Calculated properties

orthorhombic Ba10TiRu4O20 (barium titanium ruthenium oxide) (Fmm2)
functional: DFT (r2SCAN)
u_rms(Ba) along a at 298 K: 0.080 Å
square root of the b-axis mean-square displacement of Ba at 298 K: 0.073 Å
rms vibrational amplitude of barium in the c direction at 298 K: 0.080 Å
u_rms(Ti) along a at 298 K: 0.070 Å
square root of the b-axis mean-square displacement of Ti at 298 K: 0.072 Å
rms vibrational amplitude of titanium in the c direction at 298 K: 0.067 Å

Fm-3m PbS(110) on Cmcm InVO4(001)
functional: r2SCAN+rVV10 with HSE06 band edges
remark: this method missed its lab check
conduction band offset (PbS relative to InVO4): -0.94 eV